Computed values

LaNi12B6 [#166] | SevenNet-0 (machine-learned potential) | elastic constant C44: 75.53 GPa | Poisson's ratio (Hill average): 0.320 | longitudinal speed of sound in a polycrystal: 5.964 km/s | transverse speed of sound in a polycrystal: 3.070 km/s | elastic Debye temperature: 470.4 K
IrNi3Ge2Si2 [Amm2] | MS2 (remark: doubtful: it includes the strain energy of another functional's geometry) | formation energy: -0.28 eV per atom
Ba2SrCdTe4 [#10] | PET-OMat-S (machine-learned potential) | formation energy: -1.34 eV per atom
Ru5CuGa4 [#123] | PET-OMat-S (machine-learned potential) | elastic constant C44: 105.8 GPa | Poisson's ratio (Hill average): 0.319 | longitudinal speed of sound in a polycrystal: 5.438 km/s | transverse speed of sound in a polycrystal: 2.806 km/s | elastic Debye temperature: 390.5 K
Ca2ScNbO6 [#123] | HSE06 | calculated band gap: 2.60 eV
Cr2Ir [#63], +1.5% biaxial strain in the (001) plane | mBEEF (remark: doubtful: the average over energy may be far from the value at the Fermi level itself, and can even change the other way) | density of states within about 0.2 eV of the Fermi level: 1.050 states/eV per atom
Zr2S [P63/mmc] | r²SCAN | volume: 20.4 Å³ per atom
BC2V6 [#148], -0.5% biaxial strain in the (0001) plane | r²SCAN | volume: 10.9 Å³ per atom
MoSbF6 [#148] | HSE06 | largest spin moment on one atom: 2.622 μB
Ir5Co7 [#156] | GGA-PBEsol (remark: not the ground state) | volume: 12.2 Å³ per atom
HfMo2VO8 [#21] | r²SCAN (remark: not the ground state) | magnetic moment: 0.42 μB per atom
Mg3Cu2Pb2P4 [P-3m1] | PET-OMat-S (machine-learned potential) | volume: 20.1 Å³ per atom
Mn2FePd6 [#69], +4.5% shear strain between [100] and [010] | WC (remark: not the ground state) | magnetic moment: 1.37 μB per atom
CuAg3Hg2Si2S8 [P1] | BEEF-vdW | hole mass (harmonic mean over directions): 0.729 m_e
In4NPSb2 [#156] | PET-MAD-S 1.6 (machine-learned potential) (remark: without LO-TO splitting) | highest zone-center phonon: 520 cm⁻¹
Cu3Mo13 [#38] | HSE06 | calculated band gap: 0.00 eV
Cu3AsS4 [#215], +1% uniaxial strain along [001] | r²SCAN | density of states within about 0.2 eV of the Fermi level: 0.273 states/eV per atom | energy relative to the unstrained cell: 0.283 meV/atom | uniaxial stress, positive in tension: 0.588 GPa
MgPd5Sn [P4/mmm] | r²SCAN | density of states within about 0.2 eV of the Fermi level: 0.554 states/eV per atom
Na2MnSiSe4 [#81] | r²SCAN (remark: doubtful: it relaxed to a cell whose proportions differ from the given one's by over 8%) | formation energy: -0.98 eV per atom
ScIrFeB2 [#119] | LDA (VWN) | magnetic moment: 0.32 μB per atom
B2SbAs [#8], +1% uniaxial strain along [100] | WC | hole mass (harmonic mean over directions): 0.280 m_e | energy relative to the unstrained cell: 1.168 meV/atom | uniaxial stress, positive in tension: 2.311 GPa
1T-TiS2, -1% uniaxial strain along [0001] | sX-LDA | calculated smallest direct gap: 1.095 eV
NaIn2Br3 [#71] | GAM | lowest optical phonon at the zone centre (negative if imaginary): 26.66 cm⁻¹ | mean electronic relative permittivity: 4.374 | long-wavelength refractive index (mean over directions): 2.091
Cs4KCuO2Te [#123], on the lattice of Cs4KCuO2Se | SevenNet-l3i5 (machine-learned potential) | shear modulus (Hill average): 7.08 GPa | Young's modulus (Hill average): 18.99 GPa | elastic constant C11: 34.59 GPa | elastic constant C12: 9.26 GPa | elastic constant C13: 12.15 GPa | elastic constant C33: 44.68 GPa
K2InGaTe4 [#82], I-4 order with 33% unlike pairs | PET-MAD-S 1.6 (machine-learned potential) | formation energy: -0.85 eV per atom
Pb5Bi2O2 [P4/mmm], on the lattice of Ba5Bi2O2 | HSE06 | calculated band gap: 0.00 eV
SrIn2O4 [#139] | MACE-MPA-0+D3(BJ) (machine-learned potential) | elastic constant C44: 28.32 GPa | Poisson's ratio (Hill average): 0.325 | longitudinal speed of sound in a polycrystal: 5.092 km/s | transverse speed of sound in a polycrystal: 2.592 km/s | elastic Debye temperature: 359.1 K
Cu4RuAl5 [#123] | r²SCAN (remark: without LO-TO splitting) | highest zone-center phonon: 413 cm⁻¹
Ir2Tl5 [#15] | PET-OMat-S (machine-learned potential) | shear modulus (Hill average): 13.08 GPa | Young's modulus (Hill average): 36.28 GPa | Poisson's ratio (Hill average): 0.387 | longitudinal speed of sound in a polycrystal: 2.289 km/s | transverse speed of sound in a polycrystal: 0.982 km/s | elastic Debye temperature: 113.6 K
TaAg [#123] | HSE06 | bulk modulus: 163 GPa
V3Hf2Ta3C8 [#10] | MACE-MPA-0 (machine-learned potential) (remark: without LO-TO splitting) | highest zone-center phonon: 703 cm⁻¹
Ag2Si3 [#194] | GGA-PBEsol | volume: 17.9 Å³ per atom